First-principles data

At the r2SCAN level, the (201) Ti2ReB2 surface [P4/mbm, tetragonal] (remark: on (201), next to Re and Ti) shows an adsorption energy ΔE_ads of H2O dissociated into neighboring fragments, calculated with r2SCAN of -3.59 eV.
According to r2SCAN, the (001) NiTi6N4 surface [I4/mmm, tetragonal] (remark: on (001), O next to Ti, H to N) has an adsorption energy ΔE_ads of H2O dissociated into neighboring fragments, calculated with r2SCAN of -0.33 eV.